compound  symmetry  system  functional  remark  result
phenacite-type Ge3N4  -  rhodium incorporated on the germanium sublattice (Rh(Ge)), 1 out of 18  MS0  -  total magnetic moment per cell 1 Bohr magnetons; largest local spin magnetic moment μ_spin 0.515 Bohr magnetons
SrNi2V2O8  R-3  S substituting for O (4-fold site), 1 in 32  DFT (PBEsol)  -  total magnetic moment per cell 0.000 Bohr magnetons; largest local spin magnetic moment μ_spin 1.377 Bohr magnetons
ordered Mg0.5Zn0.5SnO2  Pm, monoclinic  nitrogen incorporated on the oxygen sublattice (N(O)) (site 1 of 4), 1 out of 16  DFT (LDA)  doubtful: the moment doesn't fit the electron count, so bands are partly filled on this k-mesh  total magnetic moment per cell 0.801 Bohr magnetons; largest local spin magnetic moment μ_spin 0.149 Bohr magnetons
2H-NbS2  P63/mmc  V substituting for Nb, 1 in 8  HISS  doubtful  total magnetic moment per cell 0.043 Bohr magnetons
BrH2ISr2  P4mm, tetragonal  sulfur incorporated on the bromine sublattice (S(Br)), 1 out of 4  r2SCAN+D3(BJ)  -  total magnetic moment per cell 1 Bohr magnetons; largest local spin magnetic moment μ_spin 0.680 Bohr magnetons
Sr2CaWN4  Pmn21  Ta substituting for W, 1 in 4  DFT (r2SCAN)  -  total magnetic moment per cell 1 Bohr magnetons; largest local spin magnetic moment μ_spin 0.332 Bohr magnetons
S3Se2TeZn6  P3m1, trigonal  copper incorporated on the zinc sublattice (Cu(Zn)) (site 4 of 6), 1 out of 18  DFT (r2SCAN)  doubtful  total magnetic moment per cell 0.251 Bohr magnetons; largest local spin magnetic moment μ_spin 0.145 Bohr magnetons
Rb2GeF6  P63mc  neutral Rb interstitial, 36-atom cell  DFT (PBEsol)  doubtful  total magnetic moment per cell 0.423 Bohr magnetons; largest local spin magnetic moment μ_spin 0.121 Bohr magnetons
K4O5Rh  I4, tetragonal  palladium incorporated on the rhodium sublattice (Pd(Rh)), 1 out of 4  hybrid DFT (HSE06)  doubtful: two programs disagree under PBEsol  total magnetic moment per cell 11 Bohr magnetons
NaO3Ta  Cmcm, orthorhombic  neutral tantalum on the sodium site (Ta(Na)) (4-fold site), calculated in a cell of 40 atoms  WC  doubtful: the moment doesn't fit the electron count, so bands are partly filled on this k-mesh  total magnetic moment per cell 1.71 Bohr magnetons; largest local spin magnetic moment μ_spin 1.253 Bohr magnetons
Cs4F3H  Pm-3m, cubic  neutral cesium-site vacancy (V(Cs)) (next to 6 F), calculated in a cell of 32 atoms  r2SCAN+rVV10  -  total magnetic moment per cell 1 Bohr magnetons; largest local spin magnetic moment μ_spin 0.230 Bohr magnetons
O4WZn  P2/c, monoclinic  molybdenum incorporated on the zinc sublattice (Mo(Zn)), 1 out of 4  WC  doubtful: the moment doesn't fit the electron count, so bands are partly filled on this k-mesh  total magnetic moment per cell 3.357 Bohr magnetons; largest local spin magnetic moment μ_spin 2.055 Bohr magnetons